First-principles data

A (010) slab of ScZrZn<sub>3</sub> (about 13 Å thick (on the ordered crystal's own axes)) was studied in HSE, where its calculated band gap equals 0.00 eV.
Within HSEsol, Cu<sub>2</sub>RhSe<sub>4</sub> (P2/m, #10) is found to have a calculated band gap of 0.00 eV.
Within r2SCAN+SOC, YTlGeBr<sub>6</sub> (P312, #149) is found to have a calculated band gap of 3.27 eV.
The (11-20) surface of SrHOI (P63mc) (10.5 Å film) was studied in GGA-PBEsol, where its calculated band gap equals 3.73 eV.
A (10-10) slab of PdAuSb<sub>2</sub> (about 15 Å thick) was studied in r²SCAN, where its calculated band gap equals 0.00 eV.
Within HISS, ordered Ga<sub>0.4</sub>Al<sub>0.6</sub>Sb (100) (I-4m2, #119) (4.3 Å film) is found to have a calculated band gap of 2.08 eV.
ordered Ga<sub>0.75</sub>Al<sub>0.25</sub>P<sub>0.25</sub>As<sub>0.75</sub> (P3m1, #156) was studied in HISS+SOC, where its calculated band gap equals 1.87 eV.
A sheet of HfTiSe2Te2 (Cm) (3 layers) was studied in HSE06+D3(BJ), where its calculated band gap equals 0.00 eV.